compound; case; functional; minimum Hf–O bond length [Å]; max. Hf-O bond distance [Å]; bond length between surface Hf and adsorbate Cl [Å]
hydroxylated monoclinic HfO2(001), with 7.6 bridging OH per nm²; "surface Hf atom (bonded to 6 O, and to Cl of the adsorbate; 1.2 Å below the adsorbate-free surface's top heavy atom) beside intact adsorbed Cl2, coverage 0.95 per nm²"; r2SCAN+rVV10; 2.01; 2.22; 2.80